First-principles data

[r²SCAN] (120)-oriented BeMgTe2 surface [#33]: γ_surf = 0.34 J m⁻²
[r²SCAN] Sr3YScO6 [R-3c], (12-32) surface: γ_surf = 1.18 J m⁻²
[r²SCAN] (10-17)-oriented Cu6Ge surface [#166]: γ_surf = 1.36 J m⁻²
[r²SCAN] (103)-oriented Ru4Ta3Li surface [#139]: γ_surf = 2.95 J m⁻²